[r²SCAN+U] FeMoO4F (space group C2/c, No. 15): enthalpy of formation = -2.00 eV per atom
[r²SCAN+rVV10] In4Te3Se (space group Pmn21): enthalpy of formation = -0.34 eV per atom
[r²SCAN] Ti3RhPdIn3 (space group P-6): enthalpy of formation = -0.50 eV per atom
[r²SCAN] Ti3Ni2Au3 (space group P-62m): enthalpy of formation = -0.46 eV per atom